α-UCdO4: theory against experiment

Lattice constant c
- calculated, DFT (PBEsol): 17.77 Å
- calculated, DFT (r2SCAN): 17.64 Å
- lab: 17.46 Å (α, powder diffraction)

Lattice constant a
- calculated, DFT (PBEsol): 3.81 Å
- calculated, DFT (r2SCAN): 3.85 Å
- lab: 3.864 Å (α, powder diffraction)